Computed values

Crystal, Space group, System, Functional, Computed largest eigenvalue gap in the neighborhood of the Fermi level [eV], Computed highest occupied to lowest unoccupied eigenvalue gap [eV]
Ga2Al4N3P3, Cm, -, hybrid DFT (HSE06), 1.084, 1.084
KZn4P3, R-3m, "As substituting for P (6-fold site), 1 in 12", CAM-B3LYP, 3.730, 3.730